Simulation summary

[DFT (PBE)] triclinic InGaAsP in P1: energy relative to the Pmc21 ordering = 15.60 meV/atom